First-principles data

r2SCAN+rVV10 predicts that Tl₂GeTe₅ (No. 127) has a modulus of rigidity of 12.5 GPa, a Young's modulus E of 32.4 GPa, a Poisson ratio (ν) of 0.30, a ρ_calc of 7.19 g/cc, a bulk modulus (K) of 26.0 GPa and a Ranganathan–Ostoja-Starzewski anisotropy index of 0.64. As measured, it has a density of 7.34 g/cm³ (tetragonal, X-ray density). r2SCAN meta-GGA predicts that CuVS2 (P63/mmc) has a modulus of rigidity of 39.8 GPa, a Young's modulus E of 102 GPa, a Poisson ratio (ν) of 0.28, a ρ_calc of 4.52 g/cc, a bulk modulus (K) of 61.2 GPa and a Ranganathan–Ostoja-Starzewski anisotropy index of 5.0.